First-principles data

r2SCAN predicts that interstitial Cd (Cd_i) diffusion in MoP (space group P-6m2) has a cadmium Bader net charge in the minimum-energy state of -0.06 e, a local magnetic moment on Cd in the most stable configuration of 0 Bohr magnetons, a ΔV_rel (ground state) of 25.4 Å³, a shortest Cd-P distance in the lowest-energy state of 2.47 Å and a shortest Cd-Mo distance in the lowest-energy state of 2.58 Å.
r2SCAN predicts that Cd diffusion by exchange with a vacancy in SiTi (space group Pnma) (on the Si site, paired with a V_Si, axes b < c < a) has a cadmium Bader net charge in the minimum-energy state of -0.96 e, a local magnetic moment on Cd in the most stable configuration of 0 Bohr magnetons, a ΔV_rel (ground state) of 5.2 Å³, a shortest Cd-Si distance in the lowest-energy state of 2.52 Å and a shortest Cd-Ti distance in the lowest-energy state of 2.63 Å.
r2SCAN gives Cd migration by the vacancy mechanism in Ni3Si (space group Pm-3m) (on Ni's site, paired with a vacancy of Ni) a cadmium Bader net charge in the minimum-energy state of 0.20 e, a local magnetic moment on Cd in the most stable configuration of 0 Bohr magnetons, a ΔV_rel (ground state) of 6.1 Å³, a shortest Cd-Ni distance in the lowest-energy state of 2.46 Å and a shortest Cd-Si distance in the lowest-energy state of 2.56 Å.
r2SCAN predicts that Cd on N's site in Nb4N3 (space group I4/mmm) (the lowest of the inequivalent sites) has a q_Bader(Cd) of -0.84 e, a magnetic moment on the Cd atom of 0 Bohr magnetons, a relaxation volume ΔV_rel of 18.0 Å³, a shortest Cd-Nb interatomic distance of 2.50 Å and a shortest Cd-N interatomic distance of 3.11 Å.